DFT results

## AlRe in P4/nmm, (001) surface
RPBE results
adsorption energy of atomic hydrogen at the GGA-RPBE level: -0.67 eV
RPBE adsorption energy of CH3: -0.21 eV
difference in adsorption energy (H minus CH3) calculated with the RPBE functional: -0.46 eV

## PtKSb in P6_3/mmc
PBE results
E_form: -0.39 eV per atom

## Ga3Pt2 in P-3m1
PET-OMat, on slabs that it relaxed and DFT didn't results
weighted surface energy of the Wulff shape (slabs relaxed by MLIP only): 0.77 J m-2
area fraction of the dominant facet family in the Wulff shape (slabs relaxed by MLIP only): 64 %
equilibrium morphology flatness (slabs optimized with a machine-learning force field alone): 1
elongation of the equilibrium crystal habit, based on surface slabs optimised with a machine-learned potential alone: 1.14
sphericity of the equilibrium crystal shape (MLIP-only slab relaxation): 0.90

## Lu2O6S in I-42m
r²SCAN results
ρ_calc: 7.32 g/cc
formation energy with respect to competing phases: 48 meV per atom
cohesive energy Ec: 6.02 eV per atom

## CdSrBaF6 in P3m1
r²SCAN results
net magnetic moment μ: 0.00 μ_B/atom

## NbYN2 in R-3m
r²SCAN results
net magnetic moment μ: 0.00 μ_B/atom

## PtW2Mo6Se16 in P3m1
r2SCAN+rVV10 results
ρ_calc: 7.72 g/cc
formation energy with respect to competing phases: 82 meV per atom
cohesive energy Ec: 4.70 eV per atom

## Ir2CsAs2 in I4/mmm, (001) surface
r²SCAN results
surface energy σ: 0.32 J m-2

## HF + O=C(O)C(F)Cl (250 °C, 5000 Pa)
PBE-D3 results
remark: the pressure is the additive's, beside 1,000 Pa of HF
nitride-surface TS energy for the helper-assisted pathway: -0.60 eV
relative contribution of the additive-assisted pathway to the total nitride etch rate: 0.68
energy of the additive-mediated transition state on the oxide surface: -0.01 eV
decimal logarithm of the rate of nitride etching in nm per minute: -0.05
log₁₀ of the nitride selectivity S_nitride: 3.41

## NiLa2Ba4O8 in I4/mmm
r²SCAN results
ρ_calc: 6.38 g/cc
formation energy with respect to competing phases: 65 meV per atom
cohesive energy Ec: 5.71 eV per atom

## PdS6Br2 in P2_1/c
vdW-DF-cx results
E_form: -0.08 eV per atom

## M'-type TaLuO4
r²SCAN results
ρ_calc: 9.77 g/cc
formation energy with respect to competing phases: -64 meV per atom
cohesive energy Ec: 7.47 eV per atom
measured: TaLuO4 (phase not stated): density = 9.75 g/cm³

## Σ5(310) molybdenum grain boundary containing two B impurity atoms
PBE results
grain boundary formation energy: -1.88 J m-2
interfacial separation energy: 5.45 J m-2
GB expansion δz: 0.477 angstrom

## PICl4 in Pbcm
HSE06+D3 results
net magnetic moment μ: 0.00 μ_B/atom

## Zn2P2Se6 in R-3, (0001) surface, against: water
band alignment (HSE06, as a correction to r2SCAN+rVV10) results
HER driving force of conduction-band electrons at pH 7 from HSE06: 0.34 eV
band-edge overpotential for oxygen evolution χ(O₂) at pH 7 (HSE06): 0.80 eV
min(HER margin, OER margin) at pH = 7 (HSE06, most stable surface): 0.34 eV

## Mg3InP3 in P21/c
r²SCAN results
atomic volume: 23.2 Å³ per atom